Calculated properties

When the etch step *RuO2 + *Cl → RuO2Cl(g) (the Ru is an adatom, and takes Cl from the terrace) on Ru(0001) at a terrace loading of 4.0 Cl/nm² (periodic surface cell, 1.01 nm² in area) is calculated with r2SCAN+rVV10 (remark: not checked against measurements; the open-shell product is less sure), the E_rxn to the isolated products is 5.36 eV, the product desorption energy is 4.76 eV and the desorption energy of the gaseous product from its lowest adsorbed form found is 4.90 eV.

When the reaction MoH(NH2)Cp2* → Mo(NH2)Cp2* + H* on Mo/N-terminated β-Mo2N(001) is calculated with rev-vdW-DF2 (remark: this method puts whole depositions too far uphill), the reaction energy for separately adsorbed reactants and products is 0.05 eV.

We ran rev-vdW-DF2 on the surface dissociation step CO(ad) → C(ad) + O(ad) on RhAl(110), Al/Rh termination (remark: not checked against measurements) and found that its reaction energy for separately adsorbed reactants and products is 1.41 eV.

We ran optB88-vdW//rev-vdW-DF2 on the reaction Al(CH3CH(CH2)CH3)2(N(CH3)2)* → Al(CH3CH(CH2)CH3)(N(CH3)2)* + CH3CH(CH2)CH3* on Al-terminated γ-TiAl(110) (remark: this method puts whole depositions too far uphill) and found that its reaction energy for separately adsorbed reactants and products is -0.25 eV.

We ran RPBE//rev-vdW-DF2 on the surface reaction SiH₂OC(CH₃)(CHC(CH₃)(O))(ads) → acac(ads) + SiH₂(ads) on CoSi₂(111) with Si termination (acac: acetylacetonate) (remark: not checked against measurements) and found that its reaction energy for separately adsorbed reactants and products is -0.14 eV.

When WOI₂* → WOI* + I* on the Si-terminated tetragonal WSi₂(112) surface is calculated with optB88-vdW//rev-vdW-DF2 (remark: this method puts whole depositions too far uphill; the surface itself rearranges), the reaction energy for separately adsorbed reactants and products is -0.58 eV.

We ran RPBE//rev-vdW-DF2 on conversion of surface-bound cyclo[CCH₂CH(O)CHCHCH] to cyclo[CCHCH(O)CHCHCH] by O adatoms, with OH* as co-product, on Mo(110) (remark: not checked against measurements) and found that its reaction energy for separately adsorbed reactants and products is 0.84 eV.

When the reaction O-[C3H9Si]* + HfCp2Cl2 → O-Hf(C5H5)2Cl* + [C3H9Si]Cl (HfCp2Cl2 = dichlorobis(cyclopentadienyl)hafnium) at a full inhibitor layer of (dimethylamino)trimethylsilane (bound by SiMe3(NMe2) + H* → SiC3H9* + C2H7N; 2.8 per nm²) on amorphous SiO2 with 4.1 OH per nm² (1.45 nm² cell) is calculated with HSE06-D3(BJ)//r2SCAN+rVV10 (remark: not checked against measurements; one patch of a glass that a learned potential made; the slab has a lower form), the reaction energy from the separated reactants to the adsorbed products is 0.26 eV and the reaction energy from the separated reactants to the separated products is 0.35 eV.

When the reaction CCHCHCCHO* → CCHCHCCO* + H* on Rh(211) is calculated with rev-vdW-DF2 (remark: not checked against measurements), the reaction energy for separately adsorbed reactants and products is -0.05 eV.

We ran r2SCAN+rVV10//rev-vdW-DF2 on SiO* → O* + Si* on Al-terminated RuAl(100) (remark: not checked against measurements) and found that its reaction energy for separately adsorbed reactants and products is 0.19 eV.

When H loss from BH₂N(C(CH₃)(NCH₃))(CH₃)* to give BHN(C(CH₃)(NCH₃))(CH₃)* + H* on the Ni(111) facet is calculated with RPBE//rev-vdW-DF2 (remark: not checked against measurements), the reaction energy for separately adsorbed reactants and products is -0.39 eV.

We ran rev-vdW-DF2 on the reaction CHCHCHCHCCHC* + O* → CCHCHCHCCHC* + OH* on Ir(111) (remark: not checked against measurements) and found that its reaction energy for separately adsorbed reactants and products is 0.13 eV.

When IrH(PF₃)₄* → IrH(PF₃)₃* + PF₃* on Si-terminated IrSi(011) (lattice parameters b < a < c) is calculated with r2SCAN+rVV10//rev-vdW-DF2 (remark: this method puts whole depositions too far uphill), the reaction energy for separately adsorbed reactants and products is -2.17 eV.

When the elementary step CH₃C(O)CC(CH₃)O* → CH₃CCC(CH₃)O* + O* on the Ru/Si-terminated (110) surface of RuSi in the CsCl structure type is calculated with rev-vdW-DF2 (remark: not checked against measurements), the reaction energy for separately adsorbed reactants and products is -0.03 eV.

We ran RPBE//rev-vdW-DF2 on CHCC(a) → CH(a) + C2(a) at the Al-terminated Al₃Ti(110) surface (remark: not checked against measurements) and found that its reaction energy for separately adsorbed reactants and products is 0.91 eV.

We ran r2SCAN+rVV10//rev-vdW-DF2 on the surface reaction cyclo[CH(SiCl)CHCHCHCH](ads) → cyclo[CH(Si)CHCHCHCH](ads) + Cl(ads) on PtSi(011) (Si termination, b < a < c setting) (remark: not checked against measurements) and found that its reaction energy for separately adsorbed reactants and products is -0.22 eV.